First-principles data

formula	space group	case	theory	remark	result
LuYO$_3$	P3m1	under uniaxial strain of +0.5% in the [11-20] direction	DFT-PBEsol	doubtful	longest distance from Lu to its first shell of neighbours 2.214 Å
LuScSi$_2$O$_7$	C2	under uniaxial strain of -1.5% in the [100] direction	DFT-PBE	-	longest distance from Lu to its first shell of neighbours 2.299 Å; mean transverse strain 0.492 %
LuGa3O6	Cm	+2.4% biaxial strain in the (010) plane	DFT-PBE	-	longest distance from Lu to its first shell of neighbours 2.286 Å; strain normal to the (010) plane -1.256 %
La2YLuO6	Pm	+1.5% uniaxial strain along [100]	DFT-PBE	-	longest distance from Lu to its first shell of neighbours 2.381 Å; mean transverse strain -0.366 %